Calculated properties

Crystal & Space group & Theory & States at the Fermi level [per eV per atom] \\
\hline
LaAsS & Pnma & r2SCAN meta-GGA & 0.002 \\
CaIn$_{3}$Sc$_{2}$ & P4/mmm, tetragonal & r2SCAN meta-GGA & 0.67 \\
Ac$_{4}$Br$_{2}$PtRh & P2/m, monoclinic & r2SCAN+rVV10 & 0.52 \\
AlNPr$_{3}$ & Pm$\bar{3}$m, cubic & r2SCAN+rVV10 & 0.36 \\